formula  symmetry  case  theory  remark  result
CH3CH2I* dissociation to CH3CHI* + H* on CH3/Ru(0001) with 5.9 CH3 species/nm²  -  surface cell area 1.02 nm²  harmonic transition-state theory on RPBE//rev-vdW-DF2  the barrier may be too high, as the path starts above the reactants' lowest state; any barrier to entering the layer is left out  common logarithm of the reaction probability per surface collision from the gas phase at 300 °C, layer blocking not included -17.1
substrate-free ZrO2 film with a thickness of 6 cation layers, cut parallel to the (100) plane of the polar Pca21 crystal  -  polar axis along c, 1×2 supercell, clean surfaces, 2 Dy substituting for Zr in the outermost cation layer, 1 O vacancy, both per 51 Å² supercell  r2SCAN+rVV10  not checked against measurements; the doped film is only metastable  mean change on doping in the bond vectors of cation layer 1, counted from the face near the dopants 0.78 Å; mean change on doping in the bond vectors of cation layer 2, counted from the face near the dopants 0.38 Å; mean change on doping in the bond vectors of cation layer 3, counted from the face near the dopants 0.13 Å; mean change on doping in the bond vectors of cation layer 4, counted from the face near the dopants 0.04 Å; mean change on doping in the bond vectors of cation layer 5, counted from the face near the dopants 0.02 Å; mean change on doping in the bond vectors of cation layer 6, counted from the face near the dopants 0.01 Å
gas-phase ligand-exchange reaction Sn(C2H5)Cl + Zn(C2H5)2 → Sn(C2H5)2 + Zn(C2H5)Cl  -  -  ωB97X-D3(BJ)  -  length of the reacting Sn–Cl bond in the first reactant 2.37 Å; Mayer bond order (MBO) of the reactive Sn–Cl bond in the first reactant 0.95; first reactant's Hirshfeld charge on tin 0.41 e; length of the reacting Zn–C bond in the second reactant 1.96 Å; Zn-C Mayer BO (reacting bond, reactant 2) 0.97; Hirshfeld (stockholder) charge of zinc in the second reactant 0.48 e
atomic I adsorbed on Al-terminated D023-ZrAl3(110)  -  -  rev-vdW-DF2  this method missed its lab check  E_ads (negative if bound) -3.10 eV; formation energy referenced to gas-phase HI and H2 -1.98 eV
niobium(IV) carbide  Fm-3m  Au diffusion via vacancies, substitutional on the Nb site, paired with a Nb vacancy, chemical potentials limited by the elemental phases or spontaneous vacancy formation, competing compounds neglected  DFT (r2SCAN)  this method missed its lab check; an upper bound; diffusion in real samples may be far faster  diffusion activation energy at the equilibrium vacancy concentration under Nb-rich conditions 5.39 eV; diffusion activation energy at the equilibrium vacancy concentration under C-rich conditions 5.33 eV
silanol-terminated SiO2(101) in the α-cristobalite structure, α_OH = 4.9 OH/nm² (single silanols only)  -  reaction O-H* + V(NEtMe)4 → O-V(NEtMe)3* + HNEtMe (first ligand exchange), 1.63 nm² surface cell  HSE06-D3(BJ)//r2SCAN+rVV10  r2SCAN+rVV10 missed its lab check on barriers; a barrierless path may exist; a higher saddle may lie on the way; other bonds change too; the saddle covers only a later part of the step  energetic span δE, max(E_j − E_i) with state j after state i, desorption included 0.50 eV
cubic rocksalt (B1) ZnO with 4.17% cobalt substitution on the cation sublattice  -  unstressed, disorder represented by a single Zn46Co2O48 quasirandom cell  HSE06 on r2SCAN+rVV10 geometries  the same calculation in r2SCAN+rVV10 missed its lab check; a structure has almost no gap, so the k-mesh may be too coarse  energy above the wurtzite phase 255.6 meV per formula unit
anation of [Co(H2O)6]³⁺ by C3H3N2⁻ in aqueous medium to yield [Co(C3H4N2)(OH)(H2O)4]²⁺ and H2O  -  ligand, in any protonation state: imidazole  LC-ωPBE-D3(BJ)/SMD//B3LYP-D4 with no outer waters  the same calculation in ωB97M-V/SMD missed its lab check; the method's mean absolute error on like measurements is 10.4 log units  log K for binding at 25 °C 36.0
reconstructed variant of F-bearing amorphous Al2O3  -  one impact of a neutral 25 eV Ar atom, impacting along the normal, in-plane distances 0.41 Å from Al (1.6 Å below the top) and 1.94 Å from O (0.8 Å below the top), at 0 K, when the force on the projectile peaks  r2SCAN+rVV10 on r2SCAN geometries  not checked against measurements; one trajectory, not a mean; a learned potential made the glass  potential energy referenced to the undisturbed surface and a distant projectile 13.52 eV
H-covered 2×2 InP(001) surface  -  reaction SiH4(g) + H* → SiH3* + H2(g) (exchange with a surface group; the molecule's H atom bonds to the surface group's H atom, and the rest of the molecule stays on the surface) at a surface P atom, dimers with one H each, 1.39 nm² simulation cell  rev-vdW-DF2//r2SCAN+rVV10  not checked against measurements  reverse reaction barrier relative to the adsorbed product state 1.31 eV
polar orthorhombic (Pca21) HfO2 with Al on 12.5% of the cation sites and compensating vacancies on 3.12% of the O sites  -  (001) film at -2% biaxial strain, one quasi-random Hf28Al4O62 cell, uniform polarization reversal with the polar and spacer layers swapping roles  r2SCAN+rVV10  a more distorted form of the stress-free polar phase is lower  mean anion displacement between the two polarization states, relative to the cations 0.356 Å; effective anion charge averaged over the switching path -2.02 e
β-Si3N4(0001) with 6.0 OH and 6.0 NH per nm²  -  etch step (*N)2(*NH)SiF + HF(g) → (*N)(*NH)SiF2 + *NH (HF breaking the Si-N back bond (to *N), with a neighbouring group of the surface as the proton's relay), 1.50 nm² cell  transition-state theory on HSE06-D3(BJ)//r2SCAN+rVV10 with a ωB97M-V cluster correction  r2SCAN+rVV10 missed its lab check on barriers; a higher saddle may lie on the way; a lower path may exist; the surface is metastable, as it has a lower form  log10(r/s⁻¹) for barrier crossing per vacant site from the gas at 1 Torr and 25 °C -27.5; log10(r/s⁻¹) for barrier crossing per vacant site from the gas at 1 Torr and 250 °C -14.5; log10(r/s⁻¹) for barrier crossing per vacant site from the gas at 1 Torr and 600 °C -7.6; log10 of the rate constant in s⁻¹ for reaction from the adsorbed state at 25 °C -25.9; log10 of the rate constant in s⁻¹ for reaction from the adsorbed state at 250 °C -9.3; log10 of the rate constant in s⁻¹ for reaction from the adsorbed state at 600 °C -0.6
amorphous Ga-Zn oxide (Ga:Zn = 5:1)  -  O atom (bonded to 4 Ga; 2.90 Å from the defect) at an O vacancy (charge 0; the missing O was bonded to 3 Ga; nearest metals Ga at 1.5 Å, Ga at 1.6 Å, Ga at 2.8 Å, Ga at 3.1 Å and Ga at 3.7 Å)  DFT (r2SCAN)  not checked against measurements; a learned potential made the glass; with the core hole its sign may differ  O 1s BE shift (initial state only) vs. mean O BE of the defect-free film 0.62 eV; O 1s binding energy shift without final-state effects, relative to the same atom in the absence of the defect -0.22 eV
monoclinic hafnium dioxide  P21/c  complex of W at the Hf position and Si at the Hf position, spin-polarized, total moment 1 μB at charge state -1 and 2 μB at charge state -2, not the lowest-energy structure but a metastable one at charge state -1  HISS + one-dimensional multiphonon theory with HSE06 coupling  may be a broken-symmetry spin state; a lower electronic state was found; other routes probably dominate; such values missed their lab check badly, and real capture can be far faster  direct MPE electron capture cross section at 300 K (initial charge -1) 5.4e-19 cm²
conversion of adsorbed Ir(acac)(CO)2 into Ir(CH3C(O)CC(CH3)O)(CO)2* and H* on Ir(211) pre-covered with 7.7 NH species nm⁻²  -  1.82 nm² cell, acac: acetylacetonate  rev-vdW-DF2  this method missed its lab check on clean surfaces' barriers; the barrier may be far too high, as the path may not begin at the reactant's lowest pose  transition-state energy relative to the gas-phase reactant -1.46 eV; transition-state destabilisation relative to the clean surface, both energies referenced to the gas (positive = less stable) 1.86 eV
ScF3(100) at its sixfold site  -  top Sc atom (originally bonded to 6 F) carrying 1 CO, 1.62 nm² cell  r2SCAN+rVV10  a state may be metastable  atoms-in-molecules (AIM) Bader charge of Sc 2.27 e; Σq_Bader over the ligands 0.05 e; Δz of the Sc atom (positive outward) -0.29 Å; minimum bond length of the Sc atom to the surface 2.03 Å; number of bonds anchoring the scandium atom to the surface that remain 6
H-Ge(111) surface with each top Ge atom singly terminated  -  etch step (*Ge)GeH2Cl → *GeH + GeHCl(g) (GeHCl leaving), 1.25 nm² surface cell  HSE06-D3(BJ)//r2SCAN+rVV10 with a ωB97M-V cluster correction  r2SCAN+rVV10 missed its lab check on desorption  reaction energy ΔE with the products at infinite separation 1.72 eV
Al2O3/InP(001) stack (In-terminated substrate)  -  O atom (bonded to 2 Al at 1.78 to 1.81 Å and 1 In at 2.15 Å; 4.8 Å from the defect's centre; 1.2 Å into the amorphous Al2O3 from the interface) at an In dangling bond (backed by two P and one O) (charge +1; 0.9 Å into the InP from the interface) in a stack  PBEsol ΔSCF on HSE06 geometries  atoms' shifts narrowly missed their lab check; one small model of the interface; includes a wider rearrangement of the stack  ΔE_B(O 1s) relative to the same atom in the defect-free system 0.61 eV; initial-state contribution to the O 1s core-level shift relative to the same atom without the defect 0.73 eV; final-state contribution to the O 1s core-level shift relative to the same atom without the defect -0.12 eV
wurtzite ZnO  P63mc  Ag on Zn's site next to a vacancy of O, net spin 1 μB at charge 0 and 0 μB at charge -1  DD-r2SCAN  one charge is never the lowest (negative U)  configuration coordinate displacement ΔQ for the 0/-1 transition 3.73 amu^½ Å; maximum ionic displacement between the 0 and -1 charge states 0.27 Å
transition state of the gas-phase reaction HfCp2Cl2 + cyclo[OSiH2OSiH2OSiH2] → Hf(OSiH2OSiH2OSiH2(cyclo[CHCHCHCHCH]))CpCl2  -  singlet path; second reactant: a molecular model of a siloxane ring of three Si; surface modeled: silica  ωB97X-D3(BJ)  another of the model's groups binds in the highest saddle, which may lie too low  forming Si–C bond length 2.36 Å; Mayer bond order of the incipient Si···C bond 0.35
gold  Fm-3m  Mg substituting for Au at the (111) coherent twin boundary  RPBE on rescaled r2SCAN geometries (VASP)  not checked against measurements  segregation energy at the site closest to the fault plane (negative = bound) -0.006 eV; ΔE_seg (most favorable site near the fault, negative = segregation favored) -0.007 eV
diamond(111) with complete H termination of the top C atoms, one H each  -  ordered monolayer of the alkene C12H7F17 (C-H* + R-CH=CH2 → C-CH2CH2R*, R = 1H,1H,2H,2H-perfluorodecyl)  r2SCAN+rVV10 on rev-vdW-DF2 geometries  this kind of calculation missed its lab check  energetically most favorable coverage on a per-molecule basis (out of 2.61, 3.04 and 3.65) 3.04 molecules/nm²
Ti substituting for Sc at the coincidence interface of Al3Sc(111) with Ta-terminated WC-type TaN(0001)  -  one solute atom per 0.87 nm², matched at 1:4 surface cells, rotated by 0°, TaN strained by -1.6% and -1.6%  DFT (r2SCAN)  this method missed its lab check; an idealized interface, with no sites tried inside the TaN; the host has moments that may be an artifact; the conductor would break within itself first  Δ(2γ_int) per solute atom in the Rice-Wang model, solute on the TaN fracture surface (negative = embrittling) 2.43 eV; ΔW_sep (solute on the TaN fracture surface) 0.45 J/m^2
H-decorated O vacancy near the interface of amorphous ZrO2 on amorphous Al2O3  -  a-Al2O3 side of interface 1, d = 0.9 Å  HISS  one site in one model; the passivant doesn't stay bonded at the defect; a nearby site is lower; a lower state of another sort isn't counted; includes a wider rearrangement of the stack; its depth differs with its charge; the same calculation in HSE06 missed its lab check  +3/+1 CTL referenced to the VBM of amorphous ZrO2 3.52 eV
Zn in place of one Zr atom 4.6 Å below the Si-terminated ZrSi2(021) surface  -  axes c < a < b, Zn relaxes off the site  r2SCAN+rVV10 on rescaled rev-vdW-DF2 geometries  the same calculation in rev-vdW-DF2 missed its lab check on pure metals  Zn-for-Zr substitution energy vs. solid zinc and zirconium 4.26 eV
clean GaAs(110)  -  N atom (bonded to 2 C and Sn, and to Ga of the surface) of intact adsorbed Sn(NMe2)4, adsorbed at an areal density of 0.74/nm²  r2SCAN ΔSCF on r2SCAN+rVV10 geometries  not checked against measurements; partly dissociated, with a bond stretched by over 18%  ΔE_B(N 1s) vs. gas-phase Sn[N(CH3)2]4 (N bonded to 2 C and Sn) 0.35 eV; initial-state contribution to the N 1s core-level shift relative to N bonded to 2 C and Sn in gas-phase Sn(NMe2)4 2.20 eV; screening part of the nitrogen 1s chemical shift, ref. N bound to 2 C and Sn in gaseous TDMASn -1.85 eV
C_Se adjacent to V_Se in the same Se plane, free-standing 2H-MoSe2 single layer  -  -  r2SCAN+rVV10 + SOC  such values missed their lab check  (-/2-) thermodynamic transition level above the valence band edge 1.79 eV; (-/2-) thermodynamic transition level below the conduction band edge -0.33 eV; charge-state transition energy E(-1/-2) on the absolute vacuum scale -3.69 eV
monoclinic gallia  -  Mo at the Ga position, gallium site having 4 oxygen neighbours, mean distance 1.84 Å, excess of spin-up over spin-down worth 0 μB at charge +3 and 1 μB at charge +2, charge +2 relaxed to a metastable form  hybrid DFT (HSE06)  such values missed their lab check  relaxation energy in charge state +3, from the equilibrium geometry of charge state +2 1.25 eV; S (q = +3, from the q = +2 geometry) 37; effective phonon energy ħΩ in charge state +3, along the +3/+2 configuration coordinate 29 meV; relaxation energy in charge state +2, from the equilibrium geometry of charge state +3 1.26 eV; S (q = +2, from the q = +3 geometry) 36; effective phonon energy ħΩ in charge state +2, along the +3/+2 configuration coordinate 30 meV
bare Al(111) substrate  -  ordered monolayer of the carboxylic acid C13H10O2 (R-COOH → RCOO* + ½ H2, R = biphenyl-4-yl), Γ = 4.15 molecules nm⁻², 2/cell  optB88-vdW on rev-vdW-DF2 geometries  this kind of calculation missed its lab check; such changes were mostly too negative; noisy by about 0.05 eV; a thicker slab binds a little more weakly  coating-induced work function change -1.38 eV
Cl atom transfer from adsorbed Ti(CH3)Cl3 to the Al-terminated Al3Ti(110) surface, leaving Ti(CH3)Cl2*  -  -  optB88-vdW//rev-vdW-DF2  this method puts whole depositions too far uphill  ΔE_r (each adsorbed species calculated separately) 0.39 eV
O on N's site with added H near the interface of pseudomorphic Al0.25Ga0.75N on GaN(0001)  -  3.4 Å into the Al0.25Ga0.75N from interface 1, the Ga face, (0001), of GaN against Al0.25Ga0.75N  HISS  one site in one model; a metastable level in HSE06; the same calculation in HSE06 missed its lab check  ε(+1/0) − E_VBM, GaN 1.98 eV
Si0.5Ge0.5(100)-(2×1), with one H on each dimer atom, then modified (H replaced by F: 1.6 per nm²)  -  recoil ejection of SiF from the surface, kick along the outward normal to the group SiF as a whole, which has 1 Si-Si and 2 Si-Ge bonds to the surface and whose Si lies 1.55 Å below the highest atom, 1.22 nm² cell at 0 K, one trajectory after a recoil of 7.872 eV  r2SCAN molecular dynamics  -  SiF height at 107.8 fs relative to its initial position 3.51 Å; SiF height at 136.3 fs relative to its initial position 4.01 Å; SiF height at 170.8 fs relative to its initial position 4.51 Å